Cd2SSe (R3m), neutral Cd vacancy (site 2 of 8), 48-atom cell by HSE06 (remark: doubtful) => calculated largest energy gap near the Fermi level 1.297 eV, total spin moment per cell 0.000 μ_B
ordered In₀.₁₂₅Ga₀.₅Al₀.₃₇₅As (#6), Be incorporated on the Al sublattice (site 1 of 3), 1 in 6 by PBEsol+D3(BJ) => calculated largest energy gap near the Fermi level 0.611 eV, calculated gap between the highest occupied and lowest unoccupied levels 0.000 eV
karrooite (MgTi2O5) (Cmcm), Zn substituting for Ti, 1 in 12 by DSH (remark: doubtful) => calculated largest energy gap near the Fermi level 2.399 eV; vs experiment: undoped MgTi2O5 (Cmcm): band gap 3.6 eV (298 K)
CdZnSeTe (I212121), Sb substituting for Se (site 2 of 2), 1 in 8 by HSE06 => calculated largest energy gap near the Fermi level 0.935 eV, calculated gap between the highest occupied and lowest unoccupied levels 0.000 eV
AlPS₃Se (#1) by OFR2 => calculated largest energy gap near the Fermi level 2.111 eV, calculated gap between the highest occupied and lowest unoccupied levels 2.111 eV
CdSnZn₂O₄ (#6) by HSE06+D3(BJ) (remark: doubtful: a label or description may not fit the structure that was computed) => calculated largest energy gap near the Fermi level 1.277 eV, calculated gap between the highest occupied and lowest unoccupied levels 1.277 eV
Ca2Au4SO7 (P1), close pair by vdW-DF3-opt1 => calculated largest energy gap near the Fermi level 1.341 eV, calculated gap between the highest occupied and lowest unoccupied levels 1.341 eV
GeSiN₂O (#7), P incorporated on the N sublattice (site 1 of 4), 1 in 16 by PBEsol (remark: doubtful: the cell isn't fully relaxed) => calculated largest energy gap near the Fermi level 2.156 eV, calculated gap between the highest occupied and lowest unoccupied levels 2.156 eV